Relaxed structures from a DFT study of P on Si's site at the Si core of the 90° Shockley partial in SiC (F-43m)

They can include metastable forms and reference structures, such as a clean host or a free molecule. Learned potentials proposed many of the starting structures, and made any amorphous part.

The defect in the dipole's cell (C288PSi287, charge +1), relaxed in r2SCAN:
576
Lattice="15.0888 -15.1411 0.0158 16.9147 15.1411 -0.0209 0 0 12.3218" pbc="T T T"
Si 17.457 -12.283 0.011
C 12.054 -10.414 0.01
Si 13.835 -9.777 0.009
C 8.443 -7.88 0.017
C 13.824 -7.882 0.006
Si 15.607 -7.254 0.006
C 15.645 -5.364 0.005
C 20.929 -5.386 0.005
Si 22.701 -4.787 0.022
Si 6.6 -4.698 0.011
Si 17.432 -4.734 0.003
C 22.754 -2.903 0.023
C 27.844 -2.919 0.007
C 6.525 -2.802 0.006
C 12.195 -2.823 0
C 17.539 -2.846 0.001
Si 2.872 -2.198 0.011
Si 14.036 -2.198 0.002
C 2.614 -0.309 0.033
C 14.294 -0.314 0.004
Si 0.807 0.32 0.004
Si 6.063 0.342 0.019
C 16.277 2.211 -0.003
C 27.268 2.158 0.005
Si 18.081 2.842 -0.006
Si 29.043 2.83 -0.007
Si 12.832 2.9 -0.001
C 18.153 4.733 0
C 23.549 4.683 0.028
C 12.867 4.764 0.004
Si 25.351 5.332 0.004
Si 14.633 5.379 0.002
Si 19.95 5.354 0.004
C 9.332 7.229 -0.004
C 14.636 7.255 0.005
C 19.966 7.254 0.002
Si 11.105 7.849 0.018
Si 16.401 7.888 -0.001
Si 21.755 7.887 0.007
C 11.079 9.71 0.046
C 16.363 9.775 -0.005
C 21.731 9.791 -0.004
Si 12.827 10.354 0.005
Si 18.127 10.408 -0.007
C 18.03 12.298 -0.015
Si 14.469 12.907 -0.018
Si 10.923 0.498 0.136
Si 23.544 2.757 0.065
Si 24.523 -2.324 0.17
C 25.056 -0.501 0.606
Si 8.82 0.492 1.152
C 26.59 -0.494 1.316
C 9.409 -2.729 1.449
C 8.424 2.338 1.41
C 13.054 -12.935 1.546
Si 14.814 -12.295 1.55
C 14.739 -10.406 1.548
C 20.031 -10.366 1.529
Si 16.504 -9.77 1.547
C 11.13 -7.885 1.547
C 16.492 -7.885 1.545
C 21.781 -7.894 1.53
Si 12.93 -7.253 1.548
Si 18.26 -7.249 1.544
C 12.967 -5.351 1.548
C 18.293 -5.37 1.543
C 7.55 -5.295 1.547
Si 20.068 -4.754 1.544
Si 9.367 -4.663 1.509
Si 14.772 -4.73 1.546
C 20.151 -2.872 1.539
C 14.88 -2.837 1.548
Si 11.341 -2.154 1.526
Si 16.698 -2.204 1.539
C 22.172 -0.383 1.489
C 16.936 -0.318 1.526
Si 18.762 0.31 1.498
Si 30.172 0.312 1.511
C 3.275 2.228 1.524
C 13.645 2.219 1.54
C 18.96 2.199 1.528
Si 20.795 2.804 1.533
Si 4.983 2.914 1.531
Si 15.427 2.85 1.54
Si 10.212 2.956 1.514
C 15.495 4.737 1.542
C 20.846 4.71 1.542
C 26.244 4.668 1.539
C 10.22 4.796 1.538
Si 6.689 5.397 1.522
Si 11.997 5.384 1.544
Si 17.276 5.368 1.54
C 17.29 7.259 1.54
C 22.667 7.254 1.549
Si 13.749 7.874 1.546
Si 19.071 7.891 1.54
C 13.713 9.749 1.548
C 19.04 9.788 1.536
Si 15.462 10.395 1.536
Si 20.82 10.43 1.535
C 15.37 12.28 1.523
Si 17.107 12.929 1.523
C 16.886 14.821 1.518
Si 11.131 -9.803 1.552
Si 23.549 -7.294 1.551
Si 7.544 -7.231 1.559
C 23.543 -5.45 1.557
Si 25.292 -4.839 1.625
C 3.825 -2.811 1.555
Si 21.925 -2.273 1.553
Si 26.965 -2.329 1.554
Si 5.608 -2.147 1.568
C 5.338 -0.25 1.612
C 11.755 -0.298 1.59
Si 3.478 0.339 1.562
Si 13.503 0.327 1.559
Si 26.269 2.728 1.552
Si 22.654 5.329 1.567
C 11.988 7.243 1.556
C 25.263 -2.997 1.714
C 24.384 2.108 1.656
Si 23.92 0.232 1.869
C 9.084 -0.262 2.885
Si 8.595 -2.102 3.019
C 29.278 -0.336 3.011
Si 21.341 0.268 3.018
Si 27.401 0.265 2.963
Si 7.566 2.957 3.021
C 7.582 4.802 3.042
C 15.72 -12.927 3.086
Si 17.467 -12.286 3.091
C 12.051 -10.421 3.088
C 17.397 -10.403 3.085
Si 13.833 -9.782 3.087
Si 19.145 -9.757 3.085
C 8.442 -7.882 3.096
C 13.824 -7.886 3.086
C 19.133 -7.889 3.081
Si 15.607 -7.255 3.085
Si 20.896 -7.277 3.079
Si 10.236 -7.231 3.084
C 15.647 -5.366 3.084
C 20.906 -5.422 3.082
C 10.257 -5.3 3.071
Si 22.671 -4.846 3.091
Si 12.081 -4.704 3.087
Si 17.432 -4.735 3.083
Si 6.651 -4.639 3.093
C 22.677 -3.022 3.088
C 27.848 -2.903 3.102
C 12.164 -2.804 3.096
C 17.536 -2.848 3.08
C 6.644 -2.665 3.091
Si 2.865 -2.199 3.089
Si 14.026 -2.192 3.091
Si 19.327 -2.224 3.077
C 2.624 -0.306 3.087
C 14.295 -0.308 3.112
C 19.547 -0.337 3.056
Si 0.821 0.322 3.07
Si 10.863 0.346 3.09
Si 16.106 0.323 3.086
C 10.999 2.238 3.051
C 16.283 2.211 3.078
C 21.658 2.156 3.096
C 27.244 2.164 3.064
C 5.823 2.351 3.069
Si 18.087 2.841 3.073
Si 29.033 2.82 3.06
Si 12.787 2.856 3.072
C 12.845 4.735 3.083
C 18.158 4.735 3.078
C 23.546 4.682 3.128
Si 25.352 5.328 3.086
Si 9.347 5.404 3.076
Si 14.62 5.364 3.081
Si 19.957 5.358 3.082
C 14.628 7.244 3.084
C 9.339 7.252 3.082
C 19.977 7.264 3.08
Si 11.11 7.849 3.102
Si 16.397 7.883 3.08
Si 21.771 7.905 3.085
C 11.091 9.699 3.129
C 16.359 9.77 3.076
C 21.762 9.83 3.076
Si 12.828 10.359 3.094
Si 18.123 10.406 3.074
C 18.025 12.296 3.064
Si 14.465 12.917 3.055
Si 6.011 0.497 3.22
Si 23.533 2.758 3.185
Si 24.358 -2.348 3.267
C 23.845 -0.514 3.731
Si 8.102 0.51 4.252
C 22.305 -0.503 4.404
C 26.734 -0.38 4.548
C 8.437 2.321 4.541
C 13.04 -12.938 4.621
Si 14.809 -12.3 4.627
C 14.736 -10.41 4.628
C 20.031 -10.364 4.63
Si 11.149 -9.78 4.629
Si 16.502 -9.774 4.627
C 11.14 -7.871 4.623
C 16.49 -7.888 4.625
C 21.78 -7.881 4.62
Si 18.258 -7.254 4.623
Si 23.549 -7.281 4.638
Si 7.543 -7.232 4.637
Si 12.935 -7.248 4.625
C 12.972 -5.351 4.622
C 18.289 -5.377 4.623
C 23.545 -5.43 4.644
C 7.549 -5.298 4.633
Si 20.062 -4.768 4.622
Si 9.363 -4.661 4.622
Si 14.776 -4.73 4.624
C 20.137 -2.896 4.62
C 3.806 -2.831 4.624
C 14.886 -2.841 4.624
C 9.4 -2.728 4.617
Si 21.908 -2.33 4.611
Si 26.96 -2.271 4.632
Si 16.7 -2.205 4.621
Si 5.572 -2.147 4.63
C 16.939 -0.319 4.621
Si 3.415 0.334 4.647
Si 13.435 0.339 4.647
Si 18.743 0.314 4.603
Si 30.152 0.309 4.57
C 3.255 2.228 4.621
C 13.628 2.221 4.618
C 18.947 2.204 4.617
Si 15.421 2.847 4.616
Si 20.775 2.819 4.621
Si 26.34 2.808 4.637
Si 4.975 2.911 4.624
Si 10.193 2.904 4.598
C 15.491 4.734 4.62
C 20.839 4.72 4.627
C 26.28 4.713 4.622
C 10.215 4.767 4.608
Si 22.647 5.341 4.649
Si 6.697 5.404 4.598
Si 11.986 5.372 4.626
Si 17.275 5.365 4.619
C 11.987 7.236 4.637
C 17.288 7.255 4.619
C 22.664 7.26 4.63
Si 13.749 7.868 4.626
Si 19.069 7.886 4.62
C 13.716 9.742 4.627
C 19.036 9.78 4.613
Si 15.462 10.397 4.615
Si 20.814 10.421 4.614
C 15.369 12.286 4.602
Si 17.109 12.931 4.602
C 16.89 14.825 4.584
Si 25.302 -4.825 4.683
C 25.278 -2.975 4.739
Si 11.295 -2.154 4.651
C 5.16 -0.282 4.683
C 11.569 -0.267 4.694
C 24.558 2.142 4.741
Si 24.988 0.259 4.953
C 7.824 -0.279 5.962
Si 21.514 0.259 6.048
Si 8.319 -2.137 6.093
C 19.635 -0.34 6.102
C 29.361 -0.339 6.126
Si 27.567 0.264 6.081
C 21.69 2.157 6.137
C 5.874 2.257 6.144
Si 7.585 2.936 6.103
C 7.58 4.789 6.127
Si 9.346 5.39 6.147
C 18.03 12.299 6.146
Si 14.47 12.908 6.143
C 15.71 -12.927 6.17
Si 17.455 -12.285 6.172
C 12.055 -10.413 6.171
C 17.396 -10.398 6.168
Si 13.836 -9.778 6.17
Si 19.145 -9.741 6.162
C 8.443 -7.879 6.177
C 13.824 -7.882 6.167
C 19.138 -7.87 6.163
Si 15.608 -7.254 6.167
Si 20.906 -7.253 6.161
Si 10.24 -7.238 6.164
C 15.646 -5.364 6.166
C 20.929 -5.383 6.166
C 10.271 -5.323 6.151
Si 22.702 -4.785 6.182
Si 6.6 -4.695 6.172
Si 12.09 -4.714 6.162
Si 17.433 -4.734 6.164
C 22.754 -2.902 6.184
C 27.845 -2.916 6.168
C 6.524 -2.801 6.167
C 12.194 -2.821 6.161
C 17.54 -2.846 6.161
Si 2.872 -2.197 6.172
Si 14.034 -2.197 6.163
Si 19.339 -2.223 6.153
C 2.615 -0.308 6.194
C 14.291 -0.313 6.164
Si 0.808 0.321 6.165
Si 16.093 0.323 6.152
Si 6.048 0.36 6.178
C 16.273 2.211 6.158
C 27.269 2.159 6.166
C 11.066 2.346 6.153
Si 18.078 2.842 6.155
Si 23.544 2.757 6.226
Si 29.045 2.83 6.154
Si 12.822 2.899 6.16
C 18.152 4.733 6.161
C 23.549 4.684 6.189
C 12.866 4.764 6.165
Si 25.351 5.332 6.165
Si 14.63 5.378 6.163
Si 19.95 5.354 6.165
C 9.341 7.242 6.157
C 14.636 7.255 6.166
C 19.966 7.254 6.163
Si 11.106 7.854 6.179
Si 16.401 7.888 6.16
Si 21.755 7.888 6.167
C 11.082 9.715 6.207
C 16.363 9.775 6.156
C 21.731 9.791 6.157
Si 12.828 10.356 6.166
Si 18.127 10.409 6.154
Si 24.524 -2.323 6.331
Si 10.913 0.5 6.3
C 25.057 -0.5 6.767
Si 8.813 0.505 7.328
C 26.591 -0.493 7.477
C 9.408 -2.724 7.612
C 22.172 -0.383 7.65
C 8.447 2.319 7.637
C 13.055 -12.935 7.708
Si 14.815 -12.295 7.712
C 14.739 -10.406 7.71
C 20.032 -10.367 7.69
Si 11.131 -9.803 7.712
Si 16.505 -9.771 7.708
C 11.13 -7.884 7.707
C 16.493 -7.885 7.706
C 21.778 -7.883 7.698
Si 12.93 -7.253 7.708
Si 23.548 -7.291 7.709
Si 7.544 -7.23 7.72
Si 18.261 -7.249 7.704
C 12.967 -5.351 7.708
C 18.294 -5.37 7.704
C 23.543 -5.446 7.719
C 7.55 -5.294 7.709
Si 20.069 -4.755 7.706
Si 9.367 -4.659 7.67
Si 14.773 -4.729 7.707
C 20.151 -2.872 7.701
C 3.824 -2.812 7.717
C 14.879 -2.836 7.708
Si 21.926 -2.273 7.714
Si 26.966 -2.328 7.715
Si 11.339 -2.151 7.688
Si 16.698 -2.204 7.7
Si 5.608 -2.146 7.729
C 16.936 -0.318 7.687
Si 3.477 0.343 7.725
Si 13.5 0.328 7.72
Si 18.762 0.31 7.659
Si 30.172 0.312 7.672
C 3.261 2.229 7.695
C 13.64 2.22 7.703
C 18.959 2.199 7.688
Si 26.27 2.728 7.712
Si 20.795 2.804 7.694
Si 4.978 2.906 7.672
Si 10.199 2.95 7.685
Si 15.423 2.85 7.702
C 15.494 4.736 7.703
C 20.846 4.71 7.703
C 26.244 4.668 7.7
C 10.22 4.796 7.698
Si 22.654 5.329 7.728
Si 6.695 5.405 7.663
Si 11.992 5.383 7.704
Si 17.275 5.368 7.701
C 11.989 7.244 7.716
C 17.29 7.259 7.701
C 22.667 7.254 7.71
Si 13.749 7.874 7.707
Si 19.071 7.891 7.701
C 13.714 9.75 7.709
C 19.04 9.788 7.697
Si 15.463 10.396 7.697
Si 20.82 10.43 7.696
C 15.37 12.281 7.685
Si 17.108 12.93 7.684
C 16.887 14.822 7.68
Si 25.293 -4.837 7.785
C 5.337 -0.255 7.776
C 11.754 -0.297 7.752
C 24.384 2.108 7.817
C 25.264 -2.995 7.875
Si 23.921 0.233 8.03
C 9.088 -0.264 9.063
Si 27.401 0.265 9.124
C 12.051 -10.421 9.249
C 17.396 -10.403 9.249
Si 13.833 -9.782 9.248
Si 19.145 -9.757 9.237
C 13.824 -7.886 9.247
C 19.133 -7.889 9.244
Si 15.607 -7.255 9.246
Si 20.896 -7.277 9.241
Si 10.236 -7.231 9.244
C 15.647 -5.366 9.245
C 20.906 -5.422 9.248
C 10.257 -5.3 9.231
Si 12.081 -4.704 9.248
Si 17.432 -4.735 9.244
C 17.536 -2.848 9.241
Si 2.865 -2.199 9.249
Si 19.327 -2.224 9.238
Si 8.597 -2.104 9.186
C 19.547 -0.336 9.217
C 29.278 -0.336 9.172
Si 0.821 0.322 9.232
Si 16.106 0.323 9.246
Si 21.341 0.268 9.179
C 10.999 2.238 9.227
C 16.284 2.211 9.238
C 27.244 2.164 9.225
C 5.822 2.353 9.227
Si 18.087 2.841 9.233
Si 29.032 2.82 9.221
Si 12.788 2.856 9.239
Si 7.565 2.957 9.17
C 12.845 4.735 9.243
C 18.159 4.735 9.238
C 7.582 4.802 9.201
Si 25.352 5.328 9.247
Si 9.347 5.404 9.229
Si 14.621 5.364 9.242
Si 19.957 5.358 9.243
C 14.628 7.244 9.245
C 9.339 7.252 9.242
C 19.977 7.265 9.241
Si 16.397 7.883 9.241
Si 21.771 7.905 9.246
C 16.359 9.77 9.237
C 21.762 9.831 9.237
Si 18.123 10.406 9.234
C 18.025 12.296 9.225
Si 14.465 12.917 9.216
C 15.72 -12.926 9.253
Si 17.467 -12.286 9.254
C 8.442 -7.882 9.257
Si 22.671 -4.846 9.252
Si 6.651 -4.639 9.255
C 22.677 -3.022 9.25
C 27.848 -2.903 9.263
C 12.165 -2.804 9.257
C 6.645 -2.665 9.254
Si 14.026 -2.192 9.251
C 2.625 -0.306 9.25
C 14.296 -0.308 9.272
Si 10.866 0.346 9.255
C 21.658 2.156 9.257
Si 23.533 2.758 9.346
C 23.546 4.682 9.289
Si 11.11 7.849 9.261
C 11.091 9.699 9.289
Si 12.828 10.359 9.254
Si 24.358 -2.348 9.428
Si 6.008 0.501 9.375
C 23.845 -0.515 9.893
Si 8.094 0.502 10.417
C 22.305 -0.503 10.565
C 26.733 -0.381 10.708
Si 30.151 0.309 10.731
Si 6.691 5.396 10.738
C 16.888 14.824 10.745
C 13.04 -12.938 10.783
Si 14.808 -12.3 10.789
C 14.735 -10.409 10.79
C 20.029 -10.362 10.791
Si 11.149 -9.78 10.79
Si 16.501 -9.773 10.788
C 11.14 -7.872 10.784
C 16.489 -7.888 10.787
C 21.783 -7.893 10.788
Si 18.257 -7.253 10.783
Si 23.549 -7.284 10.796
Si 7.543 -7.233 10.798
Si 12.935 -7.248 10.786
C 12.972 -5.351 10.783
C 18.288 -5.377 10.785
C 23.545 -5.433 10.806
C 7.549 -5.3 10.794
Si 20.061 -4.768 10.784
Si 25.301 -4.827 10.843
Si 9.365 -4.666 10.783
Si 14.776 -4.73 10.785
C 20.137 -2.895 10.782
C 3.807 -2.829 10.785
C 14.886 -2.841 10.785
C 9.403 -2.734 10.78
Si 21.908 -2.33 10.772
Si 26.959 -2.272 10.792
Si 11.298 -2.157 10.812
Si 16.7 -2.205 10.782
Si 5.574 -2.148 10.79
C 5.164 -0.274 10.848
C 16.939 -0.319 10.782
Si 3.415 0.332 10.81
Si 13.441 0.339 10.808
Si 18.743 0.314 10.763
C 3.267 2.228 10.792
C 13.634 2.221 10.78
C 18.948 2.204 10.777
C 8.412 2.344 10.764
Si 15.425 2.847 10.777
Si 20.776 2.819 10.781
Si 26.339 2.808 10.798
Si 4.977 2.921 10.765
Si 10.205 2.911 10.767
C 15.493 4.734 10.781
C 20.839 4.72 10.788
C 26.279 4.712 10.783
C 10.217 4.768 10.767
Si 22.647 5.341 10.81
Si 11.991 5.374 10.785
Si 17.276 5.365 10.779
C 11.986 7.235 10.798
C 17.289 7.256 10.78
C 22.664 7.26 10.791
Si 13.749 7.869 10.787
Si 19.07 7.886 10.78
C 13.716 9.741 10.788
C 19.037 9.781 10.774
Si 15.462 10.396 10.776
Si 20.814 10.421 10.775
C 15.369 12.286 10.763
Si 17.108 12.931 10.763
C 25.278 -2.976 10.9
C 11.575 -0.269 10.856
C 24.558 2.142 10.902
Si 24.988 0.259 11.114
C 7.829 -0.289 12.119
Si 21.514 0.259 12.209
Si 27.566 0.263 12.242
C 15.712 -12.927 12.331
C 17.396 -10.398 12.329
Si 19.142 -9.739 12.323
C 19.137 -7.87 12.324
Si 20.905 -7.255 12.322
Si 10.241 -7.24 12.325
C 10.272 -5.326 12.312
Si 12.091 -4.716 12.323
Si 8.322 -2.15 12.254
Si 19.338 -2.222 12.314
C 19.634 -0.339 12.263
C 29.36 -0.34 12.287
Si 16.095 0.322 12.313
C 21.69 2.157 12.298
C 5.938 2.282 12.302
C 11.074 2.346 12.313
P 7.588 2.935 12.264
C 7.581 4.727 12.286
Si 9.363 5.383 12.307
